{"formula": "the reaction SiO* → O* + Si* on Si-terminated tetragonal WSi2(112)", "xc": "harmonic transition-state theory on r²SCAN+rVV10//rev-vdW-DF2", "remark": "the same calculation in rev-vdW-DF2 missed its lab check on barriers; the surface itself rearranges", "log10 of the reverse rate constant in s⁻¹ at 300 °C, per site at unit coverages": 9.2}
{"formula": "orthorhombic TiSi2", "sg": "Cmcm, No. 63", "case": "W dopant on a Si site, 4c silicon site, first neighbor another silicon atom 2.51 Å away", "xc": "DFT (PBEsol)", "remark": "not checked against measurements", "E_f − E_f,min for W sites, Ti-rich limit bounded by zero native defect formation energy [eV]": 0.36, "E_f − E_f,min for W sites, Si-rich limit bounded by zero native defect formation energy [eV]": 3.90, "formation energy relative to the most stable W site, at the midpoint of the chemical potential range [eV]": 2.00}
{"formula": "orthorhombic CrB4", "sg": "Immm, No. 71", "case": "r²SCAN geometry, a < b < c setting", "xc": "LAK + Boltzmann transport with a constant relaxation time", "remark": "the same calculation in r2SCAN missed its lab check on Hall coefficients for a constant mean free path; the lattice has imaginary phonons at 295 K in one or more functionals; so anisotropic that a polycrystal's value can lie far from the mean", "ordinary low-field Hall coefficient RH for B ∥ a at 295 K (negative for electrons) [×10⁻¹⁰ m³/C]": 8.33, "ordinary Hall coefficient for B ∥ b and ωcτ ≪ 1 at 295 K (RH < 0 for electrons) [×10⁻¹⁰ m³/C]": -9.16, "ordinary part of the weak-field Hall coefficient at 295 K for H//c (RH < 0 if electron-like) [×10⁻¹⁰ m³/C]": -23.2, "direction-averaged ordinary low-field Hall coefficient RH at 295 K (negative for electrons) [×10⁻¹⁰ m³/C]": -8.00}
{"formula": "Pca2_1 HfO2:(La,Sc) with 3.12% La and 3.12% Sc on the cation sublattice and 1.56% charge-compensating V_O on the O sublattice", "case": "stress-free cell, one SQS of composition Hf30LaScO63, uniform +P to -P reversal, polar ↔ spacer layers", "xc": "DFT-LDA", "remark": "not checked against measurements", "ΔE(reversed − initial), same dopant site occupancy [meV per formula unit]": 19.7, "spontaneous polarization Ps (half the switched charge along c) [μC cm⁻²]": 51.7}
{"formula": "Sc-doped 180° (100) domain wall (Sc on the Hf site) in the polar orthorhombic Pca2_1 phase of HfO2", "case": "tetragonal mode preserved across the wall, polar layers in registry, charge state -1, defect at (0, 0, 0) in the nonpolar parent cell, one defect per 51 Å² of wall, wall motion with O remaining inside its cation tetrahedron", "xc": "PBEsol on r²SCAN+rVV10 geometries", "remark": "not checked against measurements; depends on the cell's width", "activation energy for motion of an equal area of pristine domain wall [eV]": 0.321}
{"formula": "cubic HfN", "sg": "Fm-3m, No. 225", "case": "Si dissolved, rich limits from the elemental reference phases or the onset of spontaneous vacancy formation, neglecting secondary compound phases", "xc": "r2SCAN meta-GGA", "remark": "not checked against measurements", "Q_int (equilibrium, Hf-rich, from the most stable site) [eV]": 8.08, "Q_int (equilibrium, N-rich, from the most stable site) [eV]": 7.20}
{"formula": "amorphous SiO2 with a surface OH density of 4.1 nm⁻²", "case": "band of the torsion of CH3 bonded to C (mixed with the skeletal bend at Hf bonded to three N and O; 2 modes per cell) at the reacting site after the step O-H* + Hf(NEtMe)4 → O-Hf(NEtMe)3* + HNEtMe, 1.5 nm² per periodic cell", "xc": "r²SCAN+rVV10", "remark": "one small patch, and a learned potential made the glass; the product may have lower forms; less sure, as it couples to atoms that were held", "weight of the assigned motion in the band [%]": 29}
{"formula": "CHCH2CCCHCHC(ads) → CHCHCCCHCHC(ads) + H(ads) on the Ir(211) surface", "xc": "harmonic transition-state theory on optB88-vdW//rev-vdW-DF2", "remark": "the same calculation in rev-vdW-DF2 missed its lab check on barriers", "log₁₀ of the forward rate constant kf (s⁻¹) at 200 °C": 8.3, "log₁₀ of the forward rate constant kf (s⁻¹) at 300 °C": 9.3, "log₁₀ of the forward rate constant kf (s⁻¹) at 400 °C": 10.0, "log10 of the reverse rate constant in s⁻¹ at 300 °C, per site at unit coverages": 4.6}